Calculated properties

We ran WC on the (101) surface of Sc5Ir4In (space group P4/mmm, no. 123) (film thickness 9.2 Å) and found that its theoretical electronic band gap is 0.00 eV.

We ran HSE06 on Mg4Pd5Sn6 (space group Cm, no. 8) and found that its N(E) within ~0.4 eV of E_F is 0.331 states/eV per atom.

When the (010) surface of V5Pd (space group C2/m, no. 12) (film thickness 9.1 Å) is calculated with PBEsol, the work function is 3.86 eV.

We ran AM05 on the In_Ge defect in Sr3Ga3Ge2TaO14 (space group P321, no. 150) (1 out of 4) (remark: doubtful: it includes the strain energy of another functional's geometry) and found that its ΔE_sub is 3.79 eV.

We ran r2SCAN on the Co_Si defect (site 3 of 7) in Ge5Si7 (space group Pmm2, no. 25) (1 out of 28) and found that its a is 3.906 Å, its length of lattice vector b is 3.917 Å, its c-axis lattice parameter is 16.50 Å, its mean distance between the dopant and its 4 nearest neighbours is 2.321 Å and its relative change in mean atomic volume is -0.424 %.

When In3Ga3P2Sb2As2 (space group C2, no. 5) is calculated with PBEsol, the ΔH_f is -0.17 eV/atom.

When the (100) surface of CaMn2NP (space group Cmcm) (7.1 Å film) is calculated with HSE06, the magnetic moment per atom is 1.60 Bohr magnetons per atom.

When the H_i⁰ defect in Zn2PBr (space group I-42d, no. 122) (32-atom simulation cell) is calculated with PBEsol, the theoretical largest gap near E_F is 1.050 eV and the theoretical E_gap (HOMO-LUMO) is 0.000 eV.

We ran r2SCAN+SOC on the Vac_W⁰ defect in V3W (space group P4/mmm, no. 123) (W-rich case, periodic cell with 32 atoms) and found that its ΔE_f is 3.39 eV.

We ran LDA on a sheet of HfTe (space group P4/nmm) (2 layers) and found that its work function is 3.65 eV.

When the (110) surface of BaHg2 (space group Imma) (4.3 Å film) is calculated with BEEF-vdW (remark: doubtful: it includes the strain energy of another functional's geometry), the surface energy σ is 0.38 J m⁻².

When the (10-10) surface of Sc3Ir2Co (space group P-3m1, no. 164) (film thickness 7.7 Å) is calculated with MACE-MPA-0 (machine-learned potential), the surface energy σ is 1.81 J m⁻².